| crystal | symmetry | case | method | remark | result |
|---|---|---|---|---|---|
| hydroxylated (-111) surface of monoclinic HfO2 with 2.3 terminal and 2.3 bridging OH groups per nm² | - | surface Hf atom (bonded to 6 O, and to O of the adsorbate; 1.6 Å below the adsorbate-free surface's top heavy atom; one of 2 alike) beside intact adsorbed SO2, surface concentration Γ = 0.76 nm⁻² | r2SCAN ΔSCF on r2SCAN+rVV10 geometries | its lab check passed, but had no case like this; less sure for a transition metal in a compound | Hf 4f7/2 chemical shift referenced to the substrate's own Hf 4f7/2 line 0.30 eV; Hf 4f7/2 CLS in the initial-state approximation, relative to the substrate peak 0.15 eV; Hf 4f7/2 core-level shift from the substrate line (final-state part only) 0.15 eV |
| an O vacancy near the interface of amorphous La2O3 on amorphous SiO2 | - | 2.2 Å into the amorphous La2O3 from interface 2, at a site bonded to 4 La | TASK | one site in one model; a nearby site is lower; a lower state of another sort isn't counted; the same calculation in HSE06 missed its lab check | +1/0 CTL referenced to the VBM of amorphous La2O3 3.44 eV |
| polar orthorhombic (Pca21) Hf0.5Zr0.5O2 with Ti on 12.5% of the cation sites | - | (111) film at -2% biaxial strain, one quasi-random Hf14Zr14Ti4O64 cell, single domain, axis 1 the long one and 3 along the polarization as counted from fluorite | DFT (PBEsol) | not checked against measurements | elastic constant C11 402 GPa; elastic constant C22 393 GPa; elastic constant C33 371 GPa; elastic constant C23 131 GPa; elastic constant C13 123 GPa; elastic constant C12 165 GPa |
| rutile TiO2 | P42/mnm | Pd on Ti's site, net spin 1 μB at charge -1 and 2 μB at charge -2 | r2SCAN meta-GGA | a lower electronic state was found; depends on the cell's size; such values missed their lab check | reorganisation energy λ for q = -1, starting at the q = -2 equilibrium geometry 0.93 eV; Huang–Rhys factor S for relaxation in charge state -1 from the geometry of charge state -2 16; ħω_eff, charge state q = -1, along the -1/-2 configuration coordinate 52 meV; reorganisation energy λ for q = -2, starting at the q = -1 equilibrium geometry 0.87 eV; Huang–Rhys factor S for relaxation in charge state -2 from the geometry of charge state -1 15; ħω_eff, charge state q = -2, along the -1/-2 configuration coordinate 49 meV |
| wurtzite GaN | P63mc | point defect Ir_i, charge +2, spin 1/2, about Cs symmetry, nucleus: N with 1 Ir at 1.74 Å and 2 Ga at 1.90 to 2.12 Å, 1.74 Å from the atom with the most spin | HSE06 hybrid DFT | this charge is never the stable one; the sign means little, as η is near 1 | ¹⁴N nuclear quadrupole coupling constant -2.73 MHz; asymmetry of the EFG tensor 0.99 |
| polar orthorhombic (Pca21) ZrO2 with Ba on 6.25% of the cation sites and compensating vacancies on 3.12% of the O sites | - | clamped to the polar phase's (111) plane at +2% biaxial strain, in its own lowest orientation, one quasi-random Zr30Ba2O62 cell | DFT (PBEsol) | not checked against measurements; the polar phase is strongly distorted; the best-oriented polar phase is strongly distorted | energy difference from the polar Pca2_1 film, E − E_film(Pca2_1) 0.0 meV per formula unit |
| bixbyite In2O3 | - | Ga_In-C_O, charge state +4, C1 symmetry | r2SCAN meta-GGA | the defect has a further local mode, which wasn't calculated | ⟨d(C–O)⟩ over 2 O neighbors of the defect C 1.269 angstrom; net spin magnetic moment 0 μB |
| T-phase (P4mm) PbZr0.5Ti0.5O3 (001) layer between two grounded Pd (001) contacts | - | N = 17 cation layers, PbO terminating layer, chemically ordered alloy, fcc Pd in-plane strained to the film, one domain | r2SCAN+rVV10 | not checked against measurements; an interface reacted | polarization perpendicular to the film for the geometry of its central layers, taken at zero electric field 86.7 μC/cm2; dielectric displacement at the film centre 87.1 μC/cm2; out-of-plane strain at the film center relative to bulk with the same in-plane lattice parameters 0.4 % |
| NH3(ads) → NH2(ads) + H(ads) on TaSi2(10-12) (Si termination, N precoverage 7.9 nm⁻²) | - | lateral cell area: 1.53 nm² | optB88-vdW//rev-vdW-DF2 | not checked against measurements; the surface itself rearranges; the search may have missed a lower arrangement of the layer; may include a further rebuilding of the surface | reaction energy for separately adsorbed reactants and products -1.01 eV |
| layered hexagonal (held flat) GaN with Zn on 16.7% of the cation sites and Ge on 16.7% of the cation sites | - | stress-free, one quasi-random Ga32Zn8Ge8N48 cell | r2SCAN+rVV10 | not checked against measurements | E − Ewz 460.3 meV per formula unit |
| slab model of the antipolar orthorhombic Pbca ZrO2 (001) surface (free-standing, 6 cation layers) | - | indices for (a, b, c) = (10.1, 5.3, 5.1) Å, 5 H2O(ads) per 53 Å² on each side | r2SCAN on r2SCAN+rVV10 geometries | the same calculation in r2SCAN+rVV10 missed its lab check; the bare film is only metastable | ΔE_ads per H2O vs. the bare slab (exothermic if negative) -1.436 eV |
| bare Mo(110) | - | band of the bend of SiH bonded to three Mo (the lower in wavenumber of 2 such; one mode per cell) at the reacting site before the step Cl* + SiH3* → SiH3Cl (earlier: SiH3Cl dissociates at its bond to Cl), 1.1 nm² cell | rev-vdW-DF2 | such values missed their lab check in r2SCAN+rVV10 | ν̃_harm 463 cm^-1 |
| vacuum-separated HfO2 (001) slab containing 6 cation planes and constructed from the non-centrosymmetric orthorhombic structure (space group Pca2_1) | - | polar c axis, 1×2 supercell, 2 OH⁻ adsorbed on the positive surface and as many H⁺ on the negative, 1 Ca substituting for Hf and 1 O vacancy, all per 52 Å² cell, dopants in the central layers | r2SCAN on r2SCAN+rVV10 geometries | not checked against measurements; includes a lasting rearrangement of the host; includes a rearrangement of a face | solution energy per Ca, taking up rock-salt CaO and giving off monoclinic HfO2 -0.171 eV per Ca |
| W | Im-3m | vacancy-assisted La migration, substitutional on the W site, paired with V_W | r2SCAN meta-GGA | not checked against measurements; may not be converged with the cell's size | impurity–vacancy binding energy (positive if attractive) 1.82 eV |
| adsorbed N2H4 on bare Cu(100) | - | molecular adsorbate, areal density 0.99 nm⁻² | RPBE | - | length of the shortest adsorbate-to-surface N-Cu bond 2.23 angstrom |
| Mo2N | I41/amd | unsupported (100) film with a thickness of 0.85 nm, made, number of atomic layers: 4, T: 300 K, transport axis: [001] | PBEsol + non-self-consistent spin-orbit coupling on rescaled r2SCAN geometries | not checked against measurements | ballistic conductance per unit width 4.37 G₀/nm; conductance per unit cross-section in the ballistic limit 0.401 ×10¹⁵ S/m²; ballistic conductance per area normalized to the bulk value 0.456; conductivity relative to bulk at the same constant relaxation time 0.252 |
| amorphous In-Zn mixed oxide with a molar In-to-Zn ratio of 1:2 | - | O atom (bonded to 1 In and 3 Zn; 3.10 Å from the defect) at an O vacancy (charge 0; the missing O was bonded to 3 Zn; nearest metals Zn at 1.5 Å, Zn at 1.7 Å, Zn at 1.7 Å, Zn at 2.9 Å and Zn at 3.2 Å) | r2SCAN meta-GGA | not checked against measurements; a learned potential made the glass; with the core hole its sign may differ | initial-state O 1s core-level shift (CLS) from the mean O binding energy in the defect-free film 0.39 eV; O 1s BE shift (initial state only, same atom, defective minus pristine) 0.09 eV |
| a single Ru adatom on Pt(111) under 3% of biaxial compression | - | - | transition-state theory on RPBE with r2SCAN+rVV10's prefactor | not checked against measurements; only a scale, as the barrier is under 3 kT | adatom hop rate per path along the easy diffusion direction at 400 °C 1.8e+11 s⁻¹ |
| reaction Zr(N(CH3)2)3(Cp)* → Zr(N(CH3)2)3* + (Cp)* on Al-terminated D023-ZrAl3(110) | - | - | r2SCAN+rVV10//rev-vdW-DF2 | the same calculation in rev-vdW-DF2 missed its lab check; only an estimate, as no saddle converged | activation energy from the adsorbed reactant 1.31 eV; apparent activation barrier, referenced to the gas-phase reactant -0.53 eV |
| antipolar o-HfO2 (Pbca) with 9.38% of cation sites occupied by La and 9.38% by P | - | fully relaxed, single Hf26La3P3O64 SQS | DFT-LDA | not checked against measurements | energy relative to the m-phase 47.7 meV per formula unit |
| reaction Cu(dmap)2* → Cu(CH3N(CH3)CH2C(CH3)O)(dmap)* + H* on Al-terminated θ-CuAl2(001) | - | dmap: 1-dimethylamino-2-propoxide | harmonic transition-state theory on rev-vdW-DF2 | this method missed its lab check on barriers; a bond is so stretched that an adsorbate may be little more than its pieces; the barrier may be too low, as DFT didn't follow the whole path; the barrier may be far too high, as the path may not begin at the reactant's lowest pose | lg(k_fwd/s⁻¹) at 200 °C 0.1; lg(k_fwd/s⁻¹) at 300 °C 2.6; lg(k_fwd/s⁻¹) at 400 °C 4.3 |
| vacuum-separated ZrO2 (001) slab containing 6 cation planes and constructed from the non-centrosymmetric orthorhombic structure (space group Pca2_1) | - | Ce-doped in the outermost cation plane of the negative polar face, 1 Zr replaced per 1×2 cell of 53 Å², 2 H⁺ per cell added to that face and 2 OH⁻ to the positive face, polar axis c | PBEsol on r2SCAN+rVV10 geometries | not checked against measurements; sensitive to the arrangement of H | dopant-induced shift in the vacuum-level step ΔE_vac (P+ surface minus P− surface) -0.56 eV |
| amorphous In-Ga mixed oxide with a molar In-to-Ga ratio of 1:5 | - | Ga atom (bonded to 5 O; 2.75 Å from the defect) at an O vacancy (charge 0; the missing O was bonded to 3 Ga; nearest metals Ga at 1.4 Å, Ga at 1.7 Å, Ga at 2.8 Å, Ga at 3.1 Å and Ga at 3.3 Å) | LAK on r2SCAN geometries | such values missed their lab check; a learned potential made the glass; includes a lasting rearrangement of the glass | C_Q (e²qQ/h) of ⁷¹Ga 9.4 MHz |
| diffusion of Si along the Rh(111)–TaN(0001) coincidence boundary, with N-terminated WC-type TaN | - | near-coincidence 16:13 cell, rotated through 13.9°, TaN layer under 1.5% and 1.5% in-plane strain | DFT (PBEsol) | the same calculation in r2SCAN missed its lab check; an idealized interface | [-101] diffusion activation energy, migration plus any defect formation 2.10 eV; [1-21] diffusion activation energy, migration plus any defect formation 2.10 eV; minimum activation energy over directions, referenced to bulk diffusion -1.14 eV; minimum Qgb plus segregation energy, relative to lattice diffusion -1.53 eV |